DFT results

KCl was studied in B3LYP, where its Γ-point TO mode frequency equals 127 cm-1. Experimentally, it has a zone-centre TO phonon of 142 cm⁻¹ (infrared reflectivity oscillator fit).
greenockite (CdS) was studied in BLYP (remark: the highest polar mode's), where its Γ-point TO mode frequency equals 204 cm-1. Experiment gives it a zone-centre TO phonon of 240 cm⁻¹.
rock-salt LiCl [Fm-3m, #225] was studied in PET-OMat, harmonic, on a structure that the potential relaxed and DFT didn't, where its Γ-point TO mode frequency equals 170 cm-1. In the lab, LiCl (Fm-3m) shows a zone-centre TO phonon of 191 cm⁻¹ (table mostly at 300 K).
rock-salt EuS [Fm-3m] was studied in DFT-PBE, where its Γ-point TO mode frequency equals 196 cm-1. Experiment gives it a zone-centre TO phonon of 186.5 cm⁻¹ (cubic, 2 K, IR measurement).
MgO was studied in DFT-PBEsol, where its Γ-point TO mode frequency equals 387 cm-1. Measurements on it find a zone-centre TO phonon of 393 cm⁻¹ (rocksalt).
Within revPBE, wittichenite Cu3BiS3 (remark: the highest polar mode's) is found to have a Γ-point TO mode frequency of 314 cm-1.
Within revPBE, rock-salt CaS [Fm-3m, #225] is found to have a Γ-point TO mode frequency of 203 cm-1. Experiment gives CaS (Fm-3m) a zone-centre TO phonon of 229 cm⁻¹.
Within PBE+U, wolframite-type WMnO4 (remark: the highest polar mode's) is found to have a Γ-point TO mode frequency of 821 cm-1.
B1 KF was studied in BEEF-vdW, where its Γ-point TO mode frequency equals 160 cm-1. In experiments on it, the zone-centre TO phonon is 190 cm⁻¹ (cubic).
corundum-type Ta2Mg4O9 was studied in DFT-PBE (remark: the highest polar mode's), where its Γ-point TO mode frequency equals 733 cm-1.
Within PBE0, rock-salt SnTe [Fm-3m, #225] (remark: negative for an imaginary frequency, so the structure is unstable in this method) is found to have a Γ-point TO mode frequency of -65.0 cm-1. When SnTe (Fm-3m) is measured, the zone-centre TO phonon is 3.2 meV, or 25.8 cm⁻¹ (rock salt, 4 K).
B1 AgF was studied in DFT (LDA), where its Γ-point TO mode frequency equals 211 cm-1. Experimentally, it has a zone-centre TO phonon of 5.1 THz (NaCl structure).
TbPO4 [I41/amd] was studied in DFT-HSE06 (remark: the highest polar mode's), where its Γ-point TO mode frequency equals 1071 cm-1.
scheelite-type MoSrO4 was studied in DFT-HSE06 (remark: the highest polar mode's), where its Γ-point TO mode frequency equals 827 cm-1.
SbSeI [Pnma] was studied in r²SCAN+rVV10 (remark: the highest polar mode's), where its Γ-point TO mode frequency equals 219 cm-1.
cubic CoO [Fm-3m, #225] was studied in optB86b-vdW (remark: the mean of the levels into which its lower symmetry splits it), where its Γ-point TO mode frequency equals 364 cm-1. When CoO (Fm-3m) is measured, the zone-centre TO phonon is 349 cm⁻¹ (infrared).